Calculated properties

Crystal & System & Theory & Remark & Interatomic distance between bonded Cl and W atoms [Å] & Chlorine–nickel bond distance to the surface [Å] & Height relative to the topmost heavy atom of the surface before adsorption [Å] \\
\hline
NiSi(010) (clean surface, Pnma indexing, b = shortest axis) & Cl atom (bonded to W, and to Ni of the surface) of intact adsorbed WOCl4, adsorbed at a surface density of 0.89 × 10¹⁴ per cm² & r2SCAN+rVV10 & the thin slab distorts; the surface is metastable, as it has a lower form; at best metastable, as a reacted form is lower & 2.39 & 2.25 & 2.5 \\